Calculated properties

NO adsorbate on Al/Cu-terminated θ-phase CuAl₂(101) | rev-vdW-DF2 | shortest adsorbate-to-substrate N–Al bond distance 1.93 Å | shortest adsorbate-to-substrate O–Al bond distance 1.84 Å | shortest adsorbate-to-substrate O–Cu bond distance 2.20 Å | intra-adsorbate N–O bond length 1.52 Å